At the r2SCAN meta-GGA level, an H atom (neighbours Ga at 1.63 Å (which has 4 O), Ga at 1.77 Å (4 O); nearest O at 2.44 and 2.53 Å) at interstitial H (charge -1; as H on metal; nearest metals Ga at 1.6 Å, Ga at 1.8 Å, Ga at 2.8 Å, In at 3.0 Å and Ga at 3.2 Å) in amorphous 1:2:1 indium-gallium-zinc oxide (remark: such values missed their lab check, which had only other elements; a learned potential made the glass; usually not the lowest form at this charge) shows a ²H QCC (C_Q) of 0.102 MHz and an asymmetry parameter η of the electric field gradient tensor of 0.04.
At the TASK level, Ga_Si near the a-SiO2/a-InGaZnO4 interface (0.1 Å into the amorphous SiO2 from interface 1, at a site bonded to 4 O) (remark: one site in one model; the same calculation in HSE06 missed its lab check) shows a Fermi level above the amorphous InGaZnO4 VBM at which charge states 0 and -1 have equal formation energy of 0.13 eV.
At the RPBE at r²SCAN's lattice level, a substitutional vanadium impurity at the silicon site paired with a native carbon interstitial in 4H-carborundum (4H polytype, charge +2, Cs symmetry, local vibrational mode: the highest of 3 found about its light atoms) (remark: further local modes may be missing) shows a harmonic vibrational frequency of 1289 1/cm.
At the ωB97M-V//r²SCAN+rVV10 level, the reaction Cl* + H* → HCl(g) (recombinative desorption) at two top atoms that face each other across a trough (In-Cl and As-H) on InAs (110) surface, otherwise clean (1.57 nm² cell) (remark: r2SCAN+rVV10 missed its lab check on barriers) shows a reaction barrier of 0.71 eV, an Ea,rev (from adsorbed products) of 0.09 eV and an overall barrier height, largest energy difference between any state and a later, higher one, counting desorption of 1.05 eV.
At the HSE06 hybrid DFT level, interstitial H near the interface of SiO2 on Si0.5Ge0.5(001) strained to Si (4.0 Å into the Si0.5Ge0.5 from interface 2, bonded to 2 Si at charge +1, bonded to 1 Si at charge -1) (remark: one site in one model; this method missed its lab check) shows an isotropic part of the 73Ge hyperfine tensor at the atom with the largest spin, charge state 0 of -33.4 MHz.
According to optB86b-vdW on r²SCAN geometries, gallium diffusing by the vacancy mechanism in niobium trialuminide (I4/mmm) (on Al's site, paired with a vacancy of Al) (remark: not checked against measurements; activation energies built on it missed their lab check) has a migration barrier within the (001) plane of 0.91 eV, an upper bound on the barrier to 3D long-range migration, Em of 1.11 eV and a highest transition-state energy among the impurity hops, referenced to the ground-state impurity–vacancy complex of 0.76 eV.
At the r²SCAN on HSE06 geometries level, a substitutional aluminum impurity at the yttrium site in cubic yttrium sesquioxide (Ia-3) (charge +2, spin 1, on the Y site with 6 O at a mean 2.28 Å, about C2 symmetry, nucleus: Y with 6 O at 2.22 to 2.43 Å, 2.24 Å from the atom with the most spin, mean of 2 alike) shows a N↑ − N↓ in the atom's Voronoi cell of -0.014 electrons.
At the r²SCAN on HSE06 geometries level, a substitutional yttrium impurity at the aluminum site paired with a native oxygen interstitial in corundum (aluminum(III) oxide) (charge +2, spin 1, about C1 symmetry, nucleus: O with 1 O at 1.38 Å, 1 Al at 1.81 Å and 1 Y at 2.37 Å, part of the defect, 3.97 Å from the atom with the most spin) (remark: in a test radical the isotropic part was over 25% off the all-electron value) shows an isotropic hyperfine parameter a for ¹⁷O of -61.8 MHz and a ¹⁷O anisotropic HFCC A_aniso (A∥ = A_iso + 2A_aniso) of -25.9 MHz.
At the r²SCAN+rVV10 level, trisilylamine adsorbed on bare wurtzite ZnO(10-10) (coverage 0.75 per nm², intact) (remark: at best metastable, as a reacted form is lower in r2SCAN+rVV10) shows a shortest bond from adsorbate H to surface Zn of 1.95 Å, a largest change in d(Si–H) from the free to the adsorbed molecule of 0.033 Å and a largest change in d(Si–N) from the free to the adsorbed molecule of -0.020 Å.
According to r²SCAN with HSE06 band edges, the cobalt interstitial in orthorhombic lead(II) zirconate (remark: a lower state may be missing; less sure for a partly filled d or f shell; an unsure finite-size correction; a charge may not be stable; the host's gap is unsure) has a (+5/+4) CTL above the VBM of 0.47 eV and a (+5/+4) CTL below the CBM of 3.38 eV.
According to HSE06-D3(BJ) on r²SCAN+rVV10 geometries, one B guest atom on free-standing monolayer h-BN containing a four-atom pore (one N site and its three neighbours) with 6 rim O substituents (remark: r2SCAN+rVV10 missed the one such barrier measured; the top is that of leaving the landing site, not of the opening itself; changing places with one of the sheet's atoms may be far easier; partly strain, at r2SCAN+rVV10's lattice constant) has an activation energy for crossing the sheet from the site where it lands of 2.33 eV, an ETS for permeation (relative to the free atom) of -0.10 eV and an energy relative to an adatom on the pristine sheet, at the transition state for passing through of 0.49 eV.
At the transition-state theory on RPBE with PBEsol's prefactor level, a single Mo adatom on Ta(110) with Mn in a quarter of its top layer (remark: not checked against measurements; a lower route may have been missed; the clean slab's structure differs between functionals; the added element's arrangement is assumed; the prefactor is assumed, and may be tenfold off) shows a rate per path of the adatom exchange mechanism with a surface-layer atom at 25 °C of 10 s⁻¹, a rate per path of the adatom exchange mechanism with a surface-layer atom at 100 °C of 2200 s⁻¹, a rate per path of the adatom exchange mechanism with a surface-layer atom at 250 °C of 990000 s⁻¹ and a rate per path of the adatom exchange mechanism with a surface-layer atom at 400 °C of 2.9e+07 s⁻¹.
According to DD-RSH-CAM, the ruthenium interstitial in rock-salt lead monoselenide (Fm-3m) (remark: this charge state isn't settled) has a dNN(Ru–Se) at q = +1 of 2.63 Å.
At the r²SCAN+rVV10 level, a surface Cu atom (bonded to 8 Cu, and to Cl and Hf of the adsorbate; 0.1 Å above the adsorbate-free surface's top heavy atom; one of 4 alike) beside intact adsorbed HfCl4 on clean Cu(100) (coverage 0.99 per nm²) shows a min. Cu-Cu bond distance of 2.51 Å, a longest Cu-Cu bond distance of 2.57 Å, a bond length between surface Cu and adsorbate Cl of 2.42 Å and a bond length between surface Cu and adsorbate Hf of 3.21 Å.
At the r²SCAN+rVV10 level, the band of the skeletal bend at C bonded to O and Ru (mixed with the skeletal bend at Ru bonded to seven C and O; the 3rd highest in wavenumber of 3 such; one mode per cell) at the reacting site after the step O-H* + RuCpEt(CO)2 → O-Ru(C5H5)(CO)2* + C2H6 on OH-terminated α-cristobalite SiO2(101) with 4.9 single Si-OH groups per nm² (1.6 nm² cell) (remark: the product may have lower forms) shows a share of the assigned vibration in the band of 57 %.
At the r²SCAN+rVV10 level, a Hf atom (in Cl2Hf; bonded to 2 Cl, and to 4 O of the surface) of the adsorbed product of the step O-H* + O-HfCl3* → (O)2HfCl2* + HCl (earlier: HfCl4 binds at O-H and loses Cl as HCl) on amorphous HfO2 with a surface OH density of 6.7 nm⁻² (coverage 0.84 per nm²) (remark: one small patch, and a learned potential made the glass; the product may have lower forms) shows a Hf-Cl bond length (min) of 2.42 Å, a maximum Hf–Cl bond length of 2.57 Å, a minimum adsorbate–substrate bond length d(Hf–O) of 1.94 Å, a Hf-O bond length to surface (max) of 2.24 Å and a vertical position with respect to the top non-H surface atom prior to adsorption of -0.9 Å.